DFT results

| Crystal | Functional | Remark | Result |
|---|---|---|---|
| P63/mmc Er(0001) on F-43m InP(110) | r2SCAN+rVV10 with HSE06 band edges | this method failed a lab check: a barrier's change between two metals on one substrate; 4f levels left out | Schottky barrier Φ_n 0.18 eV; Schottky barrier Φ_p 1.20 eV |
| rhombohedral PdCoO2(0001)/TiO2(101) [I4_1/amd] | r2SCAN+rVV10 | this method failed a lab check: work of separation | work of separation 2.07 J m⁻² |
| orthorhombic LiC(112)/orthorhombic InSbS3(001) | r2SCAN+rVV10 | - | work of separation 0.24 J m⁻²; minimum distance across the interface d_min 2.44 Å; interface dipole potential -0.51 eV |
| orthorhombic SrZrO3(010)/cubic RuAl(100) | r2SCAN+rVV10 | it rests on a soft mode; this method missed its lab check | film's static dielectric constant along the surface normal 34.4 |